Computed values

MgRuBi (#129)
functional: DFT-r2SCAN
states at Fermi level with spin-orbit coupling: 0.61 per eV per atom